Simulation summary

crystal & space group & system & experiment & functional & result \\
\hline
YTh$_2$HO$_5$ & P3m1, trigonal & - & - & r2SCAN & V/N 14 Å3/atom \\
ZrBrCl & Pnma & - & - & r²SCAN+rVV10 & ρ 4.75 g/cm3; energy relative to the most stable decomposition products 17 meV atom⁻¹; cohesive energy 4.68 eV per atom \\
Ti$_2$NiCu & Pmm2, orthorhombic & - & - & r2SCAN & formation energy from the elements -0.2 eV per atom \\
NiFe2O4 & P-1 & - & NiFe2O4 (Fd-3m): ordered moment = 4.73 μB (for Fe, octahedral site, neutron diffraction); NiFe2O4 (trevorite, Fd-3m): saturation magnetisation = 0.339 T & r²SCAN+U & maximum local magnetic moment 3.94 μ_B; magnetization 0.00 T; energy change from FM to the most stable non-FM ordering -168 meV per magnetic atom \\
Mn$_2$FeS$_3$ & P6$_3$22, hexagonal & - & - & r2SCAN & total magnetic moment per atom 0.0 μB per atom \\
Ba$_3$Ca$_2$Ti$_2$O$_9$ & R-3m, rhombohedral & - & - & r2SCAN & bulk modulus 105 GPa \\
La$_2$CCl$_2$ & P-3m1, trigonal & treated as non-magnetic & - & PBE & V/N 29 Å3/atom \\
Sc$_3$TaOs$_2$Cu & I4mm, tetragonal & - & - & r2SCAN & V/N 18 Å3/atom \\
NaAuO$_2$ & C2/c, monoclinic & - & - & HSE06 & computed energy band gap 3.3 eV \\
half-Heusler YPdBi & F-43m, cubic & - & - & the RPA on formation and cohesion (on PBEsol's orbitals) & RPA energy of formation ΔE$_f$ -1.09 eV per atom; atomisation energy per atom within the random phase approximation (RPA) 4.44 eV per atom \\
MnRhIr2O5F3 & Pmn21 & - & - & r²SCAN+U & V/N 11 Å3/atom \\
Li3FeNbO5 & Cm & - & - & r²SCAN+U & min(donor d weight at VB edge, acceptor d weight at CB edge) 73 % \\